Simulation summary

r2SCAN+rVV10 gives the reaction P=O + HF → P(F)-OH of one molecule with one P=O bond in B/P co-doped amorphous silica (3 B and 2 P per 14 Si, Si28B6P4O75 supercell) (at one 1.45 Å bond picked for a low transition state, with the attacked P bonded to 4 O, and the double bond's O to 1 P, at the transition state) (remark: the glass is a bond-switching model; other bonds change too; the highest of 2 saddles; a higher saddle may lie on the way) a distance from the attacked P to the double bond's O of 1.57 Å, a distance from the attacked P to the molecule's F of 1.95 Å, a distance from the molecule's F to the transferred H of 1.98 Å and a distance from the double bond's O to the transferred H of 0.97 Å.
RPBE predicts that the C54 TiSi2(001) / 7.7 Cl atoms per nm² / bcc Mo(110) junction (bottom first and top last, 4:11 matched surface cells, strain ε_max = 2%, close-packed directions offset by 13° from each crystal to the one above, unit cell with a shortest and c longest) (remark: the same calculation in r2SCAN missed its lab check; an idealized interface; the parted faces rebuild; a lower structure may exist) has a work of separation (at the weakest cut) of 0.40 J/m².
r2SCAN+rVV10 predicts that the band of the antisymmetric Si-Cl stretch of Cl bonded to Si (one mode per cell) at the reacting site after the step SiH2Cl2(g) → SiHCl2* + H* (at the two atoms of one dimer (bare Si and bare Ge)) on (2×1) reconstruction of clean Si(001) (2.4 nm² surface cell) (remark: the product may have lower forms) has a harmonic wavenumber of 569 cm-1.
RPBE//rev-vdW-DF2 gives Ru–F bond cleavage in adsorbed RuF, leaving Ru* and F*, on RuAl(100) with Al termination (remark: an earlier saddle may be higher) an activation barrier from the adsorbed reactant of 0.09 eV.
RPBE-D3//r2SCAN+rVV10 predicts that (benzene)(1,3-cyclohexadiene)ruthenium adsorbed on bare monoclinic WO3(001) (coverage 0.92 per nm², intact) (remark: not checked against measurements; the gap nearly closes, so it's sensitive to the cell and method) has an adsorption energy (negative if bound) of -1.25 eV.
ωB97M-V//ωB97X-D3(BJ) predicts that gaseous Mo(CO)4(NH3) (name: amminetetracarbonylmolybdenum) (remark: not checked against measurements; far from the other functionals) has an adiabatic ionization energy of 7.04 eV.
transition-state theory on ωB97M-V//r2SCAN+rVV10 predicts that the reaction Hf-N-H* + Si2Cl6 → Hf-N-Si(SiCl3)Cl2* + HCl (next cycle's ligand exchange; following N-H* + HfCl4 → N-HfCl3* + HCl and then N-HfCl3* + NH3 → N-HfCl2(NH2)* + HCl and then N-HfCl2(NH2)* + NH3 → N-HfCl(NH2)2* + HCl and then N-HfCl(NH2)2* + NH3 → N-Hf(NH2)3* + HCl; the grafted Hf is bonded to one N and two NH2 of the surface; SiCl3 = trichlorosilyl) on β-phase Si3N4(0001) with surface group densities of 6.0 nm⁻² (NH2) and 6.0 nm⁻² (NH) (1.50 nm² supercell) (remark: r2SCAN+rVV10 missed its lab check on barriers; a higher saddle may lie on the way; a lower path may exist; the products lie above the transition state) has a log10 of the rate constant of crossing the barrier in s⁻¹ (from the adsorbed state, 100 °C) of 5.5, a log10 of the rate constant of crossing the barrier in s⁻¹ (from the adsorbed state, 200 °C) of 7.0, a log10 of the rate constant of crossing the barrier in s⁻¹ (from the adsorbed state, 300 °C) of 7.9 and a log10 of the rate constant of crossing the barrier in s⁻¹ (from the adsorbed state, 400 °C) of 8.6.
r2SCAN+rVV10//rev-vdW-DF2 predicts that the reaction Ru(acac)2(CO)2(g) + 18 N2O(g) → Ru(s) + 12 CO2(g) + 7 H2(g) + 18 N2(g) (acac: acetylacetonate) (remark: this method missed its lab check, putting depositions too far uphill) has an electronic reaction energy of -40.46 eV, a reaction free energy with each gas at 1 bar (200 °C) of -54.40 eV, a reaction free energy with each gas at 1 bar (300 °C) of -56.84 eV and a reaction free energy with each gas at 1 bar (400 °C) of -59.33 eV.
r2SCAN+rVV10 predicts that adsorbed H2O on bare amorphous HfO2 (non-dissociative adsorption, θ = 0.84 nm⁻²) (remark: not checked against measurements; one small patch, and a learned potential made the glass; at best metastable, as a reacted form is lower in r2SCAN+rVV10) has an adsorption energy (negative if bound) of -1.79 eV.
HSE06 gives the (As_Ge + F_O) complex in rutile germanium(IV) oxide in P42/mnm (lowest-energy configuration for each charge state) (remark: not checked against measurements) a lowest principal value of the elastic dipole (positive if it expands the crystal) (charge 0) of 14.7 eV, a middle principal value of the elastic dipole (positive if it expands the crystal) (charge 0) of 15.9 eV and a highest principal value of the elastic dipole (positive if it expands the crystal) (charge 0) of 22.2 eV.
PBE0-D3(BJ)/SMD//B3LYP-D4 gives H2SO4 attack on an In(OH)2(H2O)-OIn(OH)2(H2O) cluster representing In2O3 with In–O bond rupture in aqueous medium (1 M pre-complexed etchant, +3 explicit H2O, new metal-ligand bond forms first) (remark: this method missed its lab check; includes the metal's uptake of water; the metal may hold too few waters; forms with a further bridge, which can be much lower, were left out) a Gibbs energy of the reactant complex relative to the separated reactants (25 °C) of -119.0 kJ/mol, a Gibbs energy of the first transition state relative to the separated reactants (In-O forms, 25 °C) of -104.2 kJ/mol, a Gibbs energy of the first intermediate relative to the separated reactants (with the bond whole and a new group other than water on the metal, 25 °C) of -140.6 kJ/mol, a Gibbs energy of the second transition state relative to the separated reactants (2 H transfers, 25 °C) of -104.5 kJ/mol, a Gibbs energy of the second intermediate relative to the separated reactants (with the bond whole and a new group other than water on the metal, 25 °C) of -105.9 kJ/mol and a Gibbs energy of the third transition state relative to the separated reactants (In-O breaks, 25 °C) of -91.0 kJ/mol.
HSE06 predicts that the (110) twin plane in monoclinic ZrO2 (remark: not checked against measurements; a lower structure may exist; the work of separation may be too high; may not be converged) has a work of separation of 2.64 J/m².
HSE06 gives interstitial S inside the layer in free-standing monolayer MoSSe (Janus 2H) a most stable charge with Fermi level in mid gap of 0.00 e, a highest stable charge of 1 e and a lowest stable charge of 0.00 e.
ωB97M-V/C-PCM//B3LYP-D4 gives the breaking of the Si-N bond of the SiN_x model cluster Si(NH2)2F-NHSiH3 by the H3PO4/H3O⁺ pair in water (3 more waters included explicitly, 1 mol dm⁻³ etchant with its components already associated, proceeds associatively) (remark: this method missed its lab check; the change with temperature is unreliable; probably overstates the barrier, as another protonated group would leave first; ωB97M-V's Si-N barriers are far below those from measured etch rates) a log10 of the Eyring rate per bond in s⁻¹ (80 °C, 1 mol/L of preassociated etchant) of 5.4 and a log10 of the Eyring rate per bond in s⁻¹ (160 °C, 1 mol/L of preassociated etchant) of 6.8.
HSE06 predicts that Y2Ni2In in P4/mbm (r2SCAN structure) has a mean Fermi velocity of 5.42 ×10⁵ m/s.
B2GP-PLYP-D3(BJ)//ωB97X-D3(BJ) predicts that the formation of the ZnBr⁺/F⁻ ion pair in electron collisions with free ZnFBr molecules (remark: not checked against measurements) has a thermochemical threshold energy at 0 K of 10.40 eV.
HSE06-D3(BJ)//r2SCAN+rVV10 with a ωB97M-V cluster correction gives the reaction MeOH → OMe* + H* (dissociative adsorption) on bare, siloxane-bridged (0001) surface of α-quartz SiO2 (cell area 1.44 nm²) (remark: r2SCAN+rVV10 missed its lab check on barriers; a higher saddle may lie on the way; may be largely strain; the saddle covers only part of the step; the saddle may be that of another motion) an activation barrier (from the adsorbed state) of 1.73 eV and a transition-state energy (relative to the separated reactants) of 1.46 eV.
transition-state theory on optB88-vdW//r2SCAN+rVV10 predicts that the reaction AlEt3 → C6H14Al* + H* (by C-H scission; AlEt3 = triethylaluminium) at a full inhibitor layer of aniline (bound by aniline → C6H6N* + ½ H2; 2.6 per nm²) on clean (110) surface of molybdenum (at a gas pressure of 10 Pa, in a 1.54 nm² simulation cell) (remark: not checked against measurements; assumes that the H is carried off; other bonds change too; with estimated vibrations) has a log10 of the net rate per site in s⁻¹, ignoring competing reactions (150 °C) of -13.3, a log10 of the net rate per site in s⁻¹, ignoring competing reactions (250 °C) of -11.3 and a log10 of the net rate per site in s⁻¹, ignoring competing reactions (350 °C) of -9.9.
transition-state theory on RPBE//r2SCAN+rVV10 gives the etch step (*Si)SiCl3 + *Ge-Cl → *Si-*Ge + SiCl4(g) (SiCl4 leaving, with a neighbour's Cl; once the site has reacted with 2 Cl2) on Si0.5Ge0.5(100)-(2×1), with one Cl on each dimer atom (1.22 nm² cell) (remark: r2SCAN+rVV10 missed its lab check on barriers; includes the strain of a crowded layer; one random arrangement of the alloy) a log10 of the rate constant of crossing the barrier in s⁻¹ (25 °C) of 10.9, a log10 of the rate constant of crossing the barrier in s⁻¹ (250 °C) of 11.8 and a log10 of the rate constant of crossing the barrier in s⁻¹ (600 °C) of 12.3.
r2SCAN+rVV10 predicts that H_i in rhombohedral indium(II) selenide has a Bader charge of the H atom (defect charge +1) of -0.43 e and a Bader charge of the H atom (defect charge -1) of -0.55 e.
r2SCAN with a full core hole predicts that an O atom (neighbours Zn at 1.97 Å (which has 4 O), In at 2.10 Å (6 O), In at 2.16 Å (5 O), In at 2.31 Å (5 O)) in amorphous InGaZnO_x (In/Ga/Zn molar ratio 3/1/2) (undefected host, quenched structure no. 1, broadening width 1 eV, energies corrected to reproduce the experimental peak in ZnO) (remark: such values missed their lab check; a learned potential made the glass) has an onset of the O K-edge absorption (where the cross-section reaches 0.25 Mb) of 531.67 eV, a centroid of the O K-edge absorption (over 528 to 548 eV) of 538.46 eV, a peak energy of the O K-edge absorption (1st of 4 peaks) of 533.1 eV, a peak energy of the O K-edge absorption (2nd of 4 peaks) of 535.7 eV, a peak energy of the O K-edge absorption (3rd of 4 peaks) of 539.8 eV and a peak energy of the O K-edge absorption (4th of 4 peaks) of 545.4 eV.
transition-state theory with Eckart tunneling on CCSD(T)//ωB97X-D3(BJ) predicts that the gas-phase proton-transfer reaction MoCl5 + CH3OH → Mo(CH3O)Cl4 + HCl (remark: the same calculation in ωB97M-V missed its lab check on rates; its basis overbinds saddles with such heavy atoms, so the barrier is probably too low) has a log10 of the rate constant in cm³ molecule⁻¹ s⁻¹ (100 °C, high-pressure limit) of -15.2, a log10 of the rate constant in cm³ molecule⁻¹ s⁻¹ (200 °C, high-pressure limit) of -15.0, a log10 of the rate constant in cm³ molecule⁻¹ s⁻¹ (300 °C, high-pressure limit) of -14.9 and a log10 of the rate constant in cm³ molecule⁻¹ s⁻¹ (400 °C, high-pressure limit) of -14.7.
RPBE ΔSCF on r2SCAN+rVV10 geometries predicts that a surface Ni atom (bonded to 6 Al and 4 Ni, and to Ti of the adsorbate; 0.1 Å below the adsorbate-free surface's top heavy atom) beside intact adsorbed TiI4 on bare NiAl(110) (coverage 1.08 per nm²) (remark: its lab check passed, but had no case like this; at best metastable, as a reacted form is lower) has a core-level Ni 2p3/2 binding energy (from the Fermi level, calibrated to one measured line) of 853.34 eV and a core-level Ni 2p3/2 binding-energy shift (relative to the substrate's own line) of 0.46 eV.
collision theory for hard spheres 5 Å across predicts that the insertion MoO2F2(g) + SiCl2(g) → MoO2(SiCl2F)F(g) (remark: not checked against measurements; no saddle was found, and the real rate may be far lower; may be far slower at low pressure) has a log10 of an upper bound on the rate constant in cm³ molecule⁻¹ s⁻¹ (100 °C, high-pressure limit) of -9.6, a log10 of an upper bound on the rate constant in cm³ molecule⁻¹ s⁻¹ (200 °C, high-pressure limit) of -9.5, a log10 of an upper bound on the rate constant in cm³ molecule⁻¹ s⁻¹ (300 °C, high-pressure limit) of -9.5 and a log10 of an upper bound on the rate constant in cm³ molecule⁻¹ s⁻¹ (400 °C, high-pressure limit) of -9.4.
PBEsol predicts that rutile TiO2 with 2 Ti replaced by La and 1 oxygen vacancy in a supercell of 8 formula units (lowest-energy configuration found, (001) film under +2% biaxial strain, space group P1) (remark: not checked against measurements; the rutile cell is partly reconstructed) has a strain energy relative to the stress-free cell of 17.5 meV per formula unit and a mean in-plane stress (positive if tensile) of 3.7 GPa.
HISS gives an O vacancy with added 2 F near the interface of amorphous Al2O3 on bixbyite In2O3(001) (0.1 Å into the amorphous Al2O3 from interface 1) (remark: one site in one model; a nearby site is lower; a lower state of another sort isn't counted; a lower structure may be missing; not checked against measurements) a passivation reaction energy (negative if exothermic) exchanging atoms with F2 molecules (Fermi level at mid-gap of bixbyite In2O3) of -5.62 eV and a passivation reaction energy (negative if exothermic) from 2 HF, releasing H2 (Fermi level at mid-gap of bixbyite In2O3) of 0.46 eV.
r²SCAN gives the (20-23)[1-210] symmetric tilt grain boundary in AlB2-type TiB2 a radius of the largest interstitial hole, to the nearest nucleus of 2.03 Å.
LDA predicts that polar orthorhombic (Pca21) ZrO2 with Y on 6.25% of the cation sites and compensating vacancies on 1.56% of the O sites ((001) film at -2% biaxial strain, one quasi-random Zr30Y2O63 cell, uniform polarization reversal with oxygen crossing the cation planes, through Pbcm) (remark: not checked against measurements) has a switching barrier of 119.7 meV per formula unit, an energy of the reversed state relative to the start, with the dopants left in place of 1.8 meV per formula unit and a spontaneous polarization (half the charge switched along c) of 67.4 μC/cm².
r2SCAN+rVV10 predicts that single Sr atom on freestanding pristine monolayer GaS (at the first-order saddle point of the penetration path) has a deformation energy of the sheet of 4.68 eV.
transition-state theory on HSE06-D3(BJ)//r2SCAN+rVV10 gives tetrakis(dimethylamido)hafnium adsorbed on a full inhibitor layer of butylphosphonic acid (bound by BuPO3H2 + OH* → PC4H10O3* + H2O; 3.4 per nm²), less one molecule per cell, on amorphous TiO2 with 4.1 OH per nm² (1.46 nm² cell, gas at 10 Pa) (remark: not checked against measurements; a better pose may have been missed; one patch of a glass that a learned potential made; the adsorbed precursor has a lower state, perhaps behind a barrier; the reference layer relaxed to a lower form; with estimated vibrations) a log10 of the equilibrium fractional coverage by the intact molecule, ignoring reactions (250 °C) of -12.9.
ωB97M-V//ωB97X-D3(BJ) gives the formation of the Ru(PF3)4⁺/H⁻ ion pair in electron collisions with free RuH(PF3)4 molecules (remark: not checked against measurements) a thermochemical threshold energy at 0 K of 9.42 eV.
r2SCAN+rVV10 predicts that a freestanding Hf0.5Zr0.5O2 membrane with (010) faces and 4 cation layers, derived from the antipolar orthorhombic Pbca polymorph (indices in the a, b, c = 10.0, 5.2, 5.1 Å setting, Hf/Zr alternating plane by plane, adsorbate-free) (remark: not checked against measurements) has a mean bond length in cation layer 1 (counted from the surface, mean of both faces) of 2.056 Å and a mean bond length in cation layer 2 (counted from the surface, mean of both faces) of 2.129 Å.